DFT results

MS1 run on Fe2Co2Al7 [C2/m, no. 12], (0 1 0) surface plane, 3.7 Å thick layer finished: net spin moment = 0.69 Bohr magnetons per atom
HSE06 run on Co2Pt [I4/mmm, no. 139] finished: net spin moment = 1.47 Bohr magnetons per atom